Calculations on tantalum pentoxide (space group Pmmn, no. 59) (ε_biax = -1% in the (001) plane) with PET-OMat-S (machine-learned potential) yield a strain energy of 4.235 meV/atom and an average of the two in-plane principal stresses (tension taken as positive) of -4.809 GPa.

Calculations on Cl4Cs2F2Ge (space group I4/mmm, no. 139) (ε_biax = +2% in the (001) plane) with DFT (LDA) yield a strain energy of 1.474 meV/atom and an average of the two in-plane principal stresses (tension taken as positive) of 0.428 GPa.

With vdW-DF-cx, we obtain for MgZn3O4 (space group Cmmm) (-0.8% uniaxial strain along [100]) a strain energy of 0.314 meV/atom and a uniaxial stress σ (positive in tension) of -1.317 GPa.

With DFT-r2SCAN, we obtain for ordered Ga0.5Al0.5As (space group P3m1, no. 156) (ε_biax = +1.5% in the (0001) plane) a strain energy of 5.332 meV/atom and an average of the two in-plane principal stresses (tension taken as positive) of 2.488 GPa.

Calculations on Ga2SiS (space group I-42d) (+2% uniaxial strain along [100]) with r2SCAN-L yield a strain energy of 2.017 meV/atom and a uniaxial stress σ (positive in tension) of 1.386 GPa.

With r2SCAN+D3(BJ), we obtain for S4Se2Sn2Zr (space group P3m1, no. 156) ([11-20] axis strained uniaxially by +3%) a strain energy of 7.326 meV/atom and a uniaxial stress σ (positive in tension) of 3.195 GPa.

Calculations on 4H-Ge (space group P63/mmc) (-2.4% uniaxial strain along [11-20], other dimensions held) with GFN1-xTB (tight binding) yield a strain energy of 5.403 meV/atom and a uniaxial stress σ (positive in tension) of -3.055 GPa.

With PET-MAD-S 1.6+D3(BJ) (machine-learned potential), we obtain for K2SeI4 (space group I4/mmm) (+2.25% shear strain between [001] and [110]) a strain energy of 0.305 meV/atom and a shearing stress (τ) of 0.114 GPa.

Calculations on zirconia (space group Pca21, no. 29) (+1% biaxial strain in (010), no Poisson relaxation) with PET-OMat-S (machine-learned potential) yield a strain energy of 2.960 meV/atom and an average of the two in-plane principal stresses (tension taken as positive) of 3.919 GPa.

Calculations on Cs4AuCuAs2 (space group C2/m) (+1.5% uniaxial strain along [100]) with PET-MAD-S 1.6 (machine-learned potential) yield a strain energy of 0.527 meV/atom and a uniaxial stress σ (positive in tension) of 0.303 GPa.

Calculations on rhombohedral potassium niobate (space group R3m, no. 160) (ε_biax = -1% in the (11-20) plane) with AM05 yield a strain energy of 2.306 meV/atom and an average of the two in-plane principal stresses (tension taken as positive) of -2.396 GPa.

Calculations on CsNbRb2Se3Te (space group Cm, no. 8) ([010] axis strained uniaxially by +2%) with MS0 yield a strain energy of 0.616 meV/atom and a uniaxial stress σ (positive in tension) of 0.266 GPa.

Calculations on Cs2AuAs (space group Cmcm) (+0.75% biaxial strain in the (001) plane) with DFT (LDA) (remark: doubtful: it relaxed to a cell whose proportions differ from the given one's by over 8%) yield a strain energy of 0.654 meV/atom and an average of the two in-plane principal stresses (tension taken as positive) of 0.426 GPa.

With r2SCAN+D3(BJ), we obtain for Cu2Sc2STe3 (space group C2) (+1.5% biaxial strain in the (100) plane, other dimensions held) a strain energy of 4.081 meV/atom and an average of the two in-plane principal stresses (tension taken as positive) of 1.838 GPa.

With mBEEF, we obtain for magnesium telluride (space group R3m, no. 160) (ε_biax = -1% in the (0001) plane) a strain energy of 1.561 meV/atom and an average of the two in-plane principal stresses (tension taken as positive) of -0.743 GPa.

With non-SCC DFTB (tight binding), we obtain for Si5C3 (space group R3m) (-2% uniaxial strain along [0001]) (remark: doubtful: it relaxed to a cell whose proportions differ from the given one's by over 8%) a strain energy of 6.683 meV/atom and a uniaxial stress σ (positive in tension) of -7.197 GPa.